r²SCAN predicts that Sc$_{2}$Co$_{3}$ (space group Immm) has a density of states at the Fermi level of 0.61 per eV per atom.
r²SCAN predicts that Au2PdIn (space group F-43m) has a density of states at the Fermi level of 0.31 per eV per atom.
r²SCAN predicts that CaTi$_{2}$Sb$_{2}$O (space group P4/mmm) has a density of states at the Fermi level of 0.16 per eV per atom.
r²SCAN gives Sc$_{2}$Mg$_{2}$Zn$_{15}$ (space group R$\bar{3}$m) a density of states at the Fermi level of 0.27 per eV per atom.